Task: estimate the r2SCAN+SOC result for the (111) face of ordered W0.5Mo0.5 (space group Fd-3m) (3.6 Å thick).
Answer: theoretical bandgap 0.00 eV

Task: estimate the N12 result for AlIn2 (space group Fddd) (remark: doubtful).
Answer: electronic density of states near the Fermi level (within about 0.4 eV) 0.409 states/eV per atom